First-principles data

1. c-Si, copper on a lattice site, charge -2, spin 1/2, about Cs symmetry, nucleus: Si with 1 Cu at 2.31 Å and 3 Si at 2.34 to 2.37 Å, with the most spin: HSE06 (remark: the isotropic part lacks core polarization) isotropic hyperfine interaction with the ²⁹Si nucleus -245 MHz, axial component b of the ²⁹Si hyperfine tensor (A∥ = a + 2b) -27.9 MHz
2. beta-Si3N4 in No. 176, gold at the silicon position, charge 0, spin 1/2, about C1 symmetry, nucleus: Si with 4 N at 1.69 to 1.74 Å, 1.69 Å from the atom with the most spin, the lower in isotropic coupling's size of 2 such: HSE06 (remark: the ground state is unsure; the isotropic part lacks core polarization) isotropic hyperfine interaction with the ²⁹Si nucleus 11.6 MHz, axial component b of the ²⁹Si hyperfine tensor (A∥ = a + 2b) -1.56 MHz
3. 4H-SiC, complex formed by a silicon vacancy and magnesium at the silicon position, 4H polytype, charge +1, spin 3/2, on the quasi-cubic site of Si and the quasi-cubic site of Si, about C1 symmetry, nucleus: Si with 4 C at 1.83 to 1.90 Å, 1.83 Å from the atom with the most spin: PBEsol on HSE06 geometries (remark: a state with opposed spins is lower; the ground state is unsure; the isotropic part lacks core polarization) isotropic hyperfine interaction with the ²⁹Si nucleus 8.31 MHz, axial component b of the ²⁹Si hyperfine tensor (A∥ = a + 2b) 0.13 MHz
4. quartz (SiO2) in No. 154, complex formed by the hydrogen interstitial and gallium at the silicon position, charge +1, spin 1/2, about C1 symmetry, nucleus: Si with 4 O at 1.58 to 1.70 Å, 1.7 Å from the atom with the most spin: HSE06 (remark: HSE06, which gave the structure, may spread the hole too far; the isotropic part lacks core polarization) isotropic hyperfine interaction with the ²⁹Si nucleus 29.9 MHz, axial component b of the ²⁹Si hyperfine tensor (A∥ = a + 2b) 0.66 MHz
5. sinoite (Si2N2O), complex formed by an oxygen vacancy and a nitrogen-on-oxygen antisite, charge +2, spin 1/2, about Cs symmetry, nucleus: Si with 1 O at 1.61 Å and 3 N at 1.70 to 1.75 Å, 4.18 Å from the atom with the most spin, mean of 2 alike: PBEsol on HSE06 geometries (remark: the isotropic part lacks core polarization) isotropic hyperfine interaction with the ²⁹Si nucleus -3.95 MHz, axial component b of the ²⁹Si hyperfine tensor (A∥ = a + 2b) -0.67 MHz